At the vdW-DF3-opt1 level, ZrTiV2Mo4N8 [C2/m] (remark: doubtful: it includes the strain energy of another functional's geometry) shows a mixing energy relative to ZrVMo2N4 and TiVMo2N4 in the P2/m structure of 6.110 meV/atom.